Computed values

vdW-DF-cx gives an ultrathin sheet of GeSe$_6$Sn$_2$ (space group No. 12) (1L) (remark: doubtful: it includes the strain energy of another functional's geometry) a ΔE$_f$ of -0.21 eV atom⁻¹.
DFT-PBE predicts that AlGaS$_3$ (space group No. 8) (remark: doubtful: it includes the strain energy of another functional's geometry) has a ΔE$_f$ of -0.82 eV atom⁻¹.